Computed values

carbon (C) in Fd$\bar{3}$m, No. 227, substitutional Ni, charge -2, spin 1, about C3v symmetry, nucleus: C with 4 C at 1.48 to 1.56 Å, 2.51 Å from the atom with the most spin, mean of 3 alike
functional: DD-PBE0 on HSE06 geometries
isotropic ¹³C hyperfine coupling a: 6.73 MHz
axial ¹³C hyperfine coupling b (A∥ = a + 2b): 1.10 MHz
net spin on the atom (in its Voronoi cell): 0.013 electrons

4H-silicon carbide, substitutional Mg impurity at the Si site adjacent to a substitutional Sc impurity at the Si site, 4H polytype, charge +1, spin 2, on the hexagonal site of Si and the quasi-cubic site of Si, about Cs symmetry, nucleus: C with 3 Si at 1.85 to 1.87 Å and 1 Mg at 2.12 Å, 5.84 Å from the atom with the most spin, mean of 2 alike
functional: PBEsol on HSE06 geometries
remark: the ground state is unsure; not a gapped ground state in this method
isotropic ¹³C hyperfine coupling a: 6.22 MHz
axial ¹³C hyperfine coupling b (A∥ = a + 2b): 8.30 MHz
net spin on the atom (in its Voronoi cell): 0.379 electrons

monoclinic zirconium dioxide in P2$_1$/c, No. 14, substitutional C impurity at the O site adjacent to a substitutional Ti impurity at the Zr site, charge -1, spin 1/2, on the O site with 4 Zr at a mean 2.21 Å, about C1 symmetry, nucleus: C with 1 Ti at 1.99 Å and 3 Zr at 2.26 to 2.35 Å, part of the defect and with the most spin
functional: r2SCAN on HSE06 geometries
remark: this charge is never the stable one; in a test radical the isotropic part was over 25% off the all-electron value
isotropic ¹³C hyperfine coupling a: 84.0 MHz
axial ¹³C hyperfine coupling b (A∥ = a + 2b): 58.1 MHz

aluminum nitride (AlN), substitutional C impurity at the N site adjacent to a substitutional O impurity at the N site, charge +1, spin 1/2, about C1 symmetry, nucleus: C with 4 Al at 1.91 to 2.04 Å, part of the defect and with the most spin
functional: DD-PBE0 on HSE06 geometries
isotropic ¹³C hyperfine coupling a: 18.6 MHz
axial ¹³C hyperfine coupling b (A∥ = a + 2b): 55.0 MHz
net spin on the atom (in its Voronoi cell): 0.610 electrons